First-principles data

| compound | space group | method | result | lab value |
|---|---|---|---|---|
| orthorhombic MgMn₂Se₃ | Immm, #71 | r2SCAN shifted to the HSE06 gap | index of refraction for a-polarized light (589 nm) 2.91; refractive index at 589 nm for light polarized along b 2.92; refractive index n in the crystallographic c direction at λ = 589 nm 2.87 | - |
| monoclinic AmSbO₄ | P2₁/c, #14 | r2SCAN shifted to the HSE06 gap | index of refraction at 32° to the a-axis for a wavelength of 589 nm 2.14; refractive index at 589 nm for light polarized along b 2.20; refractive index n for 589 nm light polarised at 43° to the c axis 2.20 | - |
| monoclinic C₄HClN₂S₂ | P2₁/c, #14 | r2SCAN+rVV10 shifted to the HSE06 gap | index of refraction at 29° to the a-axis for a wavelength of 589 nm 1.77; refractive index n for 589 nm light polarised at 45° to the c axis 2.36; refractive index at 589 nm for light polarized along b 3.11 | - |
| AlTaS4 | P2/m | r2SCAN+rVV10 shifted to the HSE06 gap | refractive index n for 589 nm light polarised at 29° to the c axis 2.95; refractive index at 589 nm for light polarized along b 3.30; index of refraction at 10° to the a-axis for a wavelength of 589 nm 4.23 | - |
| monoclinic SrMoON₂ | P2₁/c, #14 | r2SCAN shifted to the HSE06 gap | index of refraction at 18° to the a-axis for a wavelength of 589 nm 3.07; refractive index n for 589 nm light polarised at 63° to the c axis 3.16; refractive index at 589 nm for light polarized along b 3.19 | - |
| monoclinic Cu₂TeS₃ | Cc, #9 | r2SCAN shifted to the HSE06 gap | refractive index n for 589 nm light polarised at 13° to the c axis 3.79; refractive index at 589 nm for light polarized along b 4.36; index of refraction at 31° to the a-axis for a wavelength of 589 nm 4.43 | - |
| rhombohedral lead titanate (PbTiO₃) | R3̄, #148 | r2SCAN shifted to the HSE06 gap+SOC | refractive index at 589 nm (E ⊥ c) 2.34; refractive index n in the crystallographic c direction at λ = 589 nm 2.24 | PbTiO3 (P4mm): refractive index 2.6676 (at 632.8 nm, in the basal plane, 298 K), refractive index 2.6594 (at 632.8 nm, along c, 298 K) |
| triclinic C₁₆H₂₂N₂O₅ | P1, #1 | r2SCAN+rVV10 shifted to the HSE06 gap | refractive index n for 589 nm light polarised at 43° to the c axis 1.54; index of refraction at 30° to the a-axis for a wavelength of 589 nm 1.78; refractive index n at 46° from [010] (λ = 589 nm) 1.82 | - |